DFT results

Q: What does r2SCAN meta-GGA give for trigonal lanthanum aluminum silicide (LaAlSi₂) (space group P-3m1)?
A: The ρ_calc is 4.24 g/cm³, the decomposition energy (negative if stable) is -5 meV/atom, the atomisation energy per atom is 4.78 eV/atom and the DOS(E_F) is 0.29 per eV per atom.

Q: What does r2SCAN+rVV10 give for orthorhombic silver bismuth tetraiodide (AgBiI₄) (space group Imma)?
A: The ρ_calc is 6.00 g/cm³, the decomposition energy (negative if stable) is 18 meV/atom and the atomisation energy per atom is 2.34 eV/atom.

Task: estimate the r2SCAN meta-GGA result for trigonal lithium thorium nitride (Li₂ThN₂) (space group P-3).
Answer: ρ_calc 6.98 g/cm³, decomposition energy (negative if stable) -118 meV/atom and atomisation energy per atom 4.95 eV/atom
Experiment gives it a density of 6.98 g/cm³ (X-ray density).

Task: estimate the r2SCAN meta-GGA result for monoclinic beryllium tungsten oxide (BeW₂O₇) (space group C2).
Answer: ρ_calc 5.67 g/cm³ and atomisation energy per atom 6.32 eV/atom

Q: What does r2SCAN meta-GGA give for rhombohedral strontium yttrium platinum arsenide (SrY₃Pt₂As₄) (space group R3m)?
A: The ρ_calc is 7.43 g/cm³, the decomposition energy (negative if stable) is 33 meV/atom, the atomisation energy per atom is 5.16 eV/atom and the DOS(E_F) is 0.14 per eV per atom.

Task: estimate the r2SCAN meta-GGA result for orthorhombic PdAsS (space group Pnma).
Answer: ρ_calc 5.69 g/cm³, decomposition energy (negative if stable) 271 meV/atom, atomisation energy per atom 3.45 eV/atom and DOS(E_F) 0.44 per eV per atom

Q: What does r2SCAN+rVV10 give for orthorhombic Pd₃Zn₄ intermetallic (space group Immm)?
A: The ρ_calc is 10.04 g/cm³, the decomposition energy (negative if stable) is 15 meV/atom, the atomisation energy per atom is 3.39 eV/atom and the DOS(E_F) is 0.23 per eV per atom.

Q: What does r2SCAN+rVV10 give for double perovskite TiCa₂SiO₆?
A: The ρ_calc is 4.14 g/cm³, the decomposition energy (negative if stable) is 62 meV/atom and the atomisation energy per atom is 6.48 eV/atom.

Q: What does r2SCAN+rVV10 give for rhombohedral LiGeBr₃ (space group R-3)?
A: The ρ_calc is 4.07 g/cm³, the decomposition energy (negative if stable) is 35 meV/atom and the atomisation energy per atom is 3.02 eV/atom.

Q: What does r2SCAN+rVV10 give for trigonal thallium(I) selenite (Tl₂SeO₃) (space group P321)?
A: The ρ_calc is 7.42 g/cm³ and the atomisation energy per atom is 3.56 eV/atom.

Task: estimate the r2SCAN meta-GGA result for orthorhombic silver indium tin sulfide (AgInSnS₄) (space group Imma).
Answer: ρ_calc 4.92 g/cm³, decomposition energy (negative if stable) -22 meV/atom and atomisation energy per atom 3.47 eV/atom
In the lab, AgInSnS4 (spinel, Fd-3m) shows a density of 4.923 g/cm³ (X-ray density).

Q: What does rev-vdW-DF2 give for WB2Se3S (space group P3m1)?
A: The ρ_calc is 6.41 g/cm³ and the decomposition energy (negative if stable) is 21 meV/atom.

Task: estimate the r2SCAN meta-GGA result for cubic uranium rhenium carbide (URe₃C) (space group Pm-3m).
Answer: ρ_calc 18.45 g/cm³, decomposition energy (negative if stable) 122 meV/atom, atomisation energy per atom 7.16 eV/atom and DOS(E_F) 0.41 per eV per atom

Task: estimate the r2SCAN meta-GGA result for Li15Cu8Si8 (space group R-3m).
Answer: ρ_calc 3.68 g/cm³, decomposition energy (negative if stable) 0 meV/atom, atomisation energy per atom 3.25 eV/atom and DOS(E_F) 0.23 per eV per atom

Task: estimate the r2SCAN+rVV10 result for orthorhombic SrPoO₃ (space group Pnma).
Answer: ρ_calc 7.32 g/cm³, decomposition energy (negative if stable) -11 meV/atom and atomisation energy per atom 4.61 eV/atom

Task: estimate the r2SCAN meta-GGA result for orthorhombic NaB₂P₂ (space group Pmm2).
Answer: ρ_calc 2.08 g/cm³, decomposition energy (negative if stable) 264 meV/atom, atomisation energy per atom 4.25 eV/atom and DOS(E_F) 0.24 per eV per atom

Q: What does r2SCAN meta-GGA give for NaLi5Sn2 (space group R3m)?
A: The ρ_calc is 3.15 g/cm³, the decomposition energy (negative if stable) is 47 meV/atom, the atomisation energy per atom is 2.29 eV/atom and the DOS(E_F) is 0.37 per eV per atom.

Q: What does r2SCAN meta-GGA give for hexagonal barium platinum zinc germanide (Ba₂PtZnGe₂) (space group P-6m2)?
A: The ρ_calc is 6.96 g/cm³, the decomposition energy (negative if stable) is 80 meV/atom, the atomisation energy per atom is 3.89 eV/atom and the DOS(E_F) is 0.66 per eV per atom.

Task: estimate the r2SCAN meta-GGA result for tetragonal molybdenum disilicide.
Answer: ρ_calc 6.30 g/cm³, decomposition energy (negative if stable) -149 meV/atom, atomisation energy per atom 5.46 eV/atom and DOS(E_F) 0.07 per eV per atom
As measured, it has a density of 6.3 g/cm³ (theoretical (full) density).

Q: What does r2SCAN meta-GGA give for trigonal lithium calcium gallium fluoride (LiCaGaF₆) (space group P-31c)?
A: The ρ_calc is 3.53 g/cm³, the decomposition energy (negative if stable) is -20 meV/atom and the atomisation energy per atom is 4.75 eV/atom.

Q: What does r2SCAN+rVV10 give for NaLiZn2Sb2 (space group P-4m2)?
A: The ρ_calc is 5.22 g/cm³, the decomposition energy (negative if stable) is 36 meV/atom and the atomisation energy per atom is 2.34 eV/atom.

Task: estimate the r2SCAN+D4 result for orthorhombic AlSe₂H (space group Pma2).
Answer: ρ_calc 3.53 g/cm³ and decomposition energy (negative if stable) 7 meV/atom

Task: estimate the r2SCAN meta-GGA result for Cr3Si-type Ta₃Si.
Answer: ρ_calc 14.31 g/cm³, atomisation energy per atom 7.44 eV/atom and DOS(E_F) 1.154 per eV per atom
Measurements on Ta3Si (PTi3 type, P42/n) find a density of 14.11 g/cm³.

Task: estimate the r2SCAN meta-GGA result for orthorhombic MgPdZn intermetallic (space group Pnma).
Answer: ρ_calc 6.86 g/cm³, decomposition energy (negative if stable) 48 meV/atom, atomisation energy per atom 2.93 eV/atom and DOS(E_F) 0.32 per eV per atom